| formula | space group | functional | calculated Eg [eV] |
|---|---|---|---|
| triclinic NbS2Br2 | P-1, #2 | r2SCAN+D4 | 1.73 |